We ran PBEsol on HSE06 geometries on the Zn$_{\mathrm{Al}}$-Ga$_{\mathrm{Al}}$ associate in wurtzite aluminum nitride (charge +1, spin 1, about Cs symmetry, nucleus: Al with 4 N at 1.87 to 1.91 Å, 1.91 Å from the atom with the most spin, mean of 2 alike) (remark: the isotropic part lacks core polarization) and found that its isotropic ²⁷Al hyperfine coupling a is -7.39 MHz and its axial ²⁷Al hyperfine coupling b (A∥ = a + 2b) is 0.44 MHz.